First-principles data

(0001) surface of wurtzite CoO bearing 5.7 bridging OH groups per square nanometre, representing cobalt native oxide, reaction SiMe2(NMe2)2 → SiMe2(NMe2)* + NMe2* (SiMe2(NMe2)2 = bis(dimethylamino)dimethylsilane), 1.40 nm² periodic slab, gas held at 10 Pa by transition-state theory on rev-vdW-DF2//r2SCAN+rVV10 (remark: this method missed its lab check on sticking probabilities; includes a rearrangement of the surface; this method nearly closes the oxide's gap) => Arrhenius activation energy of the surface reaction starting from the adsorbed state at 250 °C 0.66 eV, log k (base 10, k in s⁻¹) for the surface reaction from the adsorbed state at 250 °C 8.5, lg(rf / s⁻¹) per site, reverse reaction excluded, T = 250 °C -3.4
amorphous HfO2 with 6.7 OH per 100 Å² of surface, reaction O-H* + Hf(MeCp)2Me(OMe) → O-Hf(MeCp)2(OMe)* + CH4 (Hf(MeCp)2Me(OMe) = methoxo(methyl)bis(methylcyclopentadienyl)hafnium) at a full inhibitor layer of ethanol (bound by EtOH + OH* → C2H5O* + H2O; 5.9 per nm²), less one molecule per cell,, 1.19 nm² periodic slab, gas held at 10 Pa by transition-state theory on HSE06-D3(BJ)//r2SCAN+rVV10 (remark: not checked against measurements; a spectator ligand has slipped on or left its metal; one patch of a glass that a learned potential made; with estimated vibrations) => Arrhenius activation energy of the surface reaction starting from the adsorbed state at 250 °C 2.43 eV, log k (base 10, k in s⁻¹) for the surface reaction from the adsorbed state at 250 °C -13.3, base-10 logarithm of the reverse rate coefficient in s⁻¹ at 250 °C -4.3, log10 of the reaction probability at 250 °C -23.2
bare Ru(0001), reaction Ru(EtCp)(dmpd) → C14H19Ru* + H* (by C-H scission; Ru(EtCp)(dmpd) = (2,4-dimethylpentadienyl)(ethylcyclopentadienyl)ruthenium) at a full inhibitor layer of ethanol (bound by EtOH → C2H5O* + ½ H2; 5.7 per nm²), 1.57 nm² cell, gas at 10 Pa by transition-state theory on rev-vdW-DF2//r2SCAN+rVV10 (remark: not checked against measurements; an unconfirmed saddle; the inhibitors move aside, over an unknown barrier; with estimated vibrations) => Arrhenius activation energy of the surface reaction starting from the adsorbed state at 250 °C 1.66 eV, log k (base 10, k in s⁻¹) for the surface reaction from the adsorbed state at 250 °C -2.0, base-10 logarithm of the reverse rate coefficient in s⁻¹ at 250 °C 9.2, log10 of the reaction probability at 250 °C -16.9
bare (110) face of tungsten, reaction HfCl4 → HfCl3* + Cl* at a full inhibitor layer of 1,2-ethanedithiol (bound by ethanedithiol → C2H5S2* + ½ H2; 3.4 per nm²), less one molecule per cell,, 1.48 nm² periodic slab, gas held at 10 Pa by transition-state theory on optB88-vdW//r2SCAN+rVV10 (remark: not checked against measurements; an unconfirmed saddle; with estimated vibrations) => Arrhenius activation energy of the surface reaction starting from the adsorbed state at 250 °C 0.38 eV, log k (base 10, k in s⁻¹) for the surface reaction from the adsorbed state at 250 °C 9.5, base-10 logarithm of the reverse rate coefficient in s⁻¹ at 250 °C 12.7, lg(rf / s⁻¹) per site, reverse reaction excluded, T = 250 °C 4.1
amorphous SiO2 with 4.1 OH per 100 Å² of surface, reaction [C7H5O2]* + Ru(tmm)(CO)3 → [C7H5O2]Ru(tmm)(CO)2* + CO (Ru(tmm)(CO)3 = tricarbonyl(trimethylenemethane)ruthenium) at a full inhibitor layer of benzoic acid (bound by PhCOOH + OH* → C7H5O2* + H2O; 3.4 per nm²), 1.45 nm² periodic slab, gas held at 10 Pa by transition-state theory on ωB97M-V//r2SCAN+rVV10 (remark: not checked against measurements; one patch of a glass that a learned potential made; the slab has a lower form; with estimated vibrations) => Arrhenius activation energy of the surface reaction starting from the adsorbed state at 250 °C 1.82 eV, log k (base 10, k in s⁻¹) for the surface reaction from the adsorbed state at 250 °C -5.6, base-10 logarithm of the reverse rate coefficient in s⁻¹ at 250 °C 7.7, log10 of the reaction probability at 250 °C -17.5
disordered RuO2 adlayer on Ru(0001) with surface OH coverage of 3.8 per nm² (model of native RuOx on Ru), reaction O-H* + Hf(NMe2)4 → O-Hf(NMe2)3* + HNMe2 (Hf(NMe2)4 = tetrakis(dimethylamido)hafnium) at a full inhibitor layer of bis(dimethylamino)dimethylsilane (bound by SiMe2(NMe2)2 + H* → SiC4H12N* + C2H7N; 1.9 per nm²), 1.57 nm² periodic slab, gas held at 10 Pa by transition-state theory on rev-vdW-DF2//r2SCAN+rVV10 (remark: not checked against measurements; from a constrained structure, not a true saddle; its electronic state is in doubt; one patch of a glass that a learned potential made; the top may be a constrained point on the way into the layer; with estimated vibrations) => Arrhenius activation energy of the surface reaction starting from the adsorbed state at 250 °C 0.97 eV, log k (base 10, k in s⁻¹) for the surface reaction from the adsorbed state at 250 °C 3.7, base-10 logarithm of the reverse rate coefficient in s⁻¹ at 250 °C 3.9, log10 of the reaction probability at 250 °C -12.8
amorphous WO3 with an OH density of 4.1 nm⁻², as a model of native W oxide, reaction MoCl5 → MoCl4* + Cl* at a full inhibitor layer of acetic acid (bound by AcOH + OH* → C2H3O2* + H2O; 3.4 per nm²), less one molecule per cell,, 1.46 nm² periodic slab, gas held at 10 Pa by transition-state theory on HSE06-D3(BJ)//r2SCAN+rVV10 (remark: not checked against measurements; a higher saddle may lie on the way; an unconfirmed saddle; one patch of a glass that a learned potential made; with estimated vibrations) => Arrhenius activation energy of the surface reaction starting from the adsorbed state at 400 °C 0.71 eV, log k (base 10, k in s⁻¹) for the surface reaction from the adsorbed state at 400 °C 7.2, base-10 logarithm of the reverse rate coefficient in s⁻¹ at 400 °C 6.2, lg(rf / s⁻¹) per site, reverse reaction excluded, T = 400 °C 2.4
bare TiN(100), reaction [C6H5S]* + Mo(CO)6 → [C6H5S]Mo(CO)5* + CO at a full inhibitor layer of benzenethiol (bound by PhSH → C6H5S* + ½ H2; 2.8 per nm²), less one molecule per cell,, 1.78 nm² cell, gas at 10 Pa by transition-state theory on optB88-vdW//r2SCAN+rVV10 (remark: not checked against measurements; its electronic state is in doubt; with estimated vibrations) => Arrhenius activation energy of the surface reaction starting from the adsorbed state at 250 °C 1.35 eV, log k (base 10, k in s⁻¹) for the surface reaction from the adsorbed state at 250 °C 0.0
amorphous Si3N4 with 4.3 NH2 and 4.3 NH per 100 Å² of surface, reaction [C4H10O3Si]H* + MoCl5 → [C4H10O3Si]MoCl4* + HCl at a full inhibitor layer of butyltrihydroxysilane (bound by Si(nBu)(OH)3 + NH2* → SiC4H11O3* + NH3; 3.4 per nm²), 1.16 nm² periodic slab, gas held at 10 Pa by transition-state theory on rev-vdW-DF2//r2SCAN+rVV10 (remark: not checked against measurements; from a constrained structure, not a true saddle; its edge-sharing tetrahedra may be unusually reactive; its electronic state is in doubt; one patch of a glass that a learned potential made; the slab has a lower form; with estimated vibrations) => Arrhenius activation energy of the surface reaction starting from the adsorbed state at 400 °C 0.92 eV, log k (base 10, k in s⁻¹) for the surface reaction from the adsorbed state at 400 °C 3.8
bare Co(0001), reaction [C4H10O3P]* + HfCl4 → Cl* + [C4H10O3P]HfCl3* at a full inhibitor layer of butylphosphonic acid (bound by BuPO3H2 → PC4H10O3* + ½ H2; 5.4 per nm²), less one molecule per cell,, 1.47 nm² cell, gas at 10 Pa by transition-state theory on r2SCAN+rVV10 (remark: not checked against measurements; from a constrained structure, not a true saddle; the top may be a constrained point on the way into the layer; with estimated vibrations) => Arrhenius activation energy of the surface reaction starting from the adsorbed state at 250 °C 0.54 eV, log10 of the prefactor of the reaction from the adsorbed state in s⁻¹ at 250 °C 12.1, log k (base 10, k in s⁻¹) for the surface reaction from the adsorbed state at 250 °C 6.9, base-10 logarithm of the reverse rate coefficient in s⁻¹ at 250 °C -1.8, lg(rf / s⁻¹) per site, reverse reaction excluded, T = 250 °C -2.2
hydroxylated (0001) face of hexagonal wurtzite ZnO with OH in bridging positions at 5.6 groups per nm², reaction MoO2Cl2 → MoO2Cl* + Cl* at a full inhibitor layer of (dimethylamino)trimethylsilane (bound by SiMe3(NMe2) + H* → SiC3H9* + C2H7N; 2.8 per nm²), 1.44 nm² periodic slab, gas held at 10 Pa by transition-state theory on optB88-vdW//r2SCAN+rVV10 (remark: not checked against measurements; from a constrained structure, not a true saddle; the polar slab has an unscreened field; the top may be a constrained point on the way into the layer; with estimated vibrations) => Arrhenius activation energy of the surface reaction starting from the adsorbed state at 400 °C 0.74 eV, log k (base 10, k in s⁻¹) for the surface reaction from the adsorbed state at 400 °C 5.6, lg(rf / s⁻¹) per site, reverse reaction excluded, T = 400 °C -5.0
a-Al2O3 with 7.2 F/nm², reaction Hf(NEtMe)4 → Hf(NEtMe)3* + NEtMe* (Hf(NEtMe)4 = tetrakis(ethylmethylamido)hafnium), 2.22 nm² periodic slab, gas held at 10 Pa by transition-state theory on HSE06-D3(BJ)//r2SCAN+rVV10 (remark: r2SCAN+rVV10 missed its lab check on sticking probabilities; includes a rearrangement of the surface; one patch of a glass that a learned potential made; the slab has a lower form) => Arrhenius activation energy of the surface reaction starting from the adsorbed state at 250 °C 0.77 eV, log k (base 10, k in s⁻¹) for the surface reaction from the adsorbed state at 250 °C 5.3
bare (111) face of rhodium, reaction MoCl5 → MoCl4* + Cl* at a full inhibitor layer of (dimethylamino)trimethylsilane (bound by SiMe3(NMe2) → SiC5H14N* + ½ H2; 2.0 per nm²), less one molecule per cell,, 0.99 nm² periodic slab, gas held at 10 Pa by transition-state theory on r2SCAN+rVV10 (remark: not checked against measurements; r2SCAN+rVV10's magnetism here may be an artefact; with estimated vibrations) => Arrhenius activation energy of the surface reaction starting from the adsorbed state at 400 °C 0.07 eV, log10 of the prefactor of the reaction from the adsorbed state in s⁻¹ at 400 °C 13.2, log k (base 10, k in s⁻¹) for the surface reaction from the adsorbed state at 400 °C 12.6, base-10 logarithm of the reverse rate coefficient in s⁻¹ at 400 °C 6.7, log10 of the reaction probability at 400 °C 0.0
bare Cu(100), reaction Ru(tmm)(CO)3 → Ru(tmm)(CO)2* + CO* (Ru(tmm)(CO)3 = tricarbonyl(trimethylenemethane)ruthenium) at a full inhibitor layer of (dimethylamino)trimethylsilane (bound by SiMe3(NMe2) → SiC5H14N* + ½ H2; 2.0 per nm²), 1.01 nm² cell, gas at 10 Pa by transition-state theory on rev-vdW-DF2//r2SCAN+rVV10 (remark: not checked against measurements; with estimated vibrations) => Arrhenius activation energy of the surface reaction starting from the adsorbed state at 250 °C 1.76 eV, log k (base 10, k in s⁻¹) for the surface reaction from the adsorbed state at 250 °C -4.2, base-10 logarithm of the reverse rate coefficient in s⁻¹ at 250 °C 6.7, lg(rf / s⁻¹) per site, reverse reaction excluded, T = 250 °C -14.0
Cu2O(100) with 5.6 bridging OH per nm² (a model of copper's native oxide), carrying the product of O-H* + MoO2(acac)2 → O-MoO2(acac)* + Hacac, reaction MoO2(acac)* + H2 → MoHO2* + Hacac, 1.43 nm² periodic slab, gas held at 10 Pa by transition-state theory on rev-vdW-DF2//r2SCAN+rVV10 (remark: not checked against measurements; the precursor's own reaction is doubtful) => Arrhenius activation energy of the surface reaction starting from the adsorbed state at 250 °C 1.14 eV, log k (base 10, k in s⁻¹) for the surface reaction from the adsorbed state at 250 °C 0.1, base-10 logarithm of the reverse rate coefficient in s⁻¹ at 250 °C 9.6, Arrhenius-form activation energy for release of the gaseous product from the surface at 250 °C 0.59 eV, lg(k_des/s⁻¹) for gaseous product desorption, T = 250 °C 12.5, log10 of the reaction probability at 250 °C -13.1
bare (111) face of platinum, reaction HfCp(NMe2)3 → C11H22HfN3* + H* (by C-H scission; HfCp(NMe2)3 = (cyclopentadienyl)tris(dimethylamido)hafnium), 1.07 nm² periodic slab, gas held at 10 Pa by transition-state theory on rev-vdW-DF2//r2SCAN+rVV10 (remark: this method missed its lab check on sticking probabilities; its electronic state is in doubt; with estimated vibrations) => Arrhenius activation energy of the surface reaction starting from the adsorbed state at 250 °C 0.77 eV, log k (base 10, k in s⁻¹) for the surface reaction from the adsorbed state at 250 °C 6.7, base-10 logarithm of the reverse rate coefficient in s⁻¹ at 250 °C 2.8, log10 of the reaction probability at 250 °C 0.0
a-MoO3 with 4.1 OH/nm² (Mo native oxide model), reaction [C4H10O3P]* + Ru(tmm)(CO)3 → [C4H10O3P]Ru(tmm)(CO)2* + CO (Ru(tmm)(CO)3 = tricarbonyl(trimethylenemethane)ruthenium) at a full inhibitor layer of butylphosphonic acid (bound by BuPO3H2 + OH* → PC4H10O3* + H2O; 3.4 per nm²), 1.46 nm² periodic slab, gas held at 10 Pa by transition-state theory on rev-vdW-DF2//r2SCAN+rVV10 (remark: not checked against measurements; an unconfirmed saddle; one patch of a glass that a learned potential made; with estimated vibrations) => Arrhenius activation energy of the surface reaction starting from the adsorbed state at 250 °C 1.89 eV, log k (base 10, k in s⁻¹) for the surface reaction from the adsorbed state at 250 °C -4.2, base-10 logarithm of the reverse rate coefficient in s⁻¹ at 250 °C 9.1, log10 of the reaction probability at 250 °C -18.1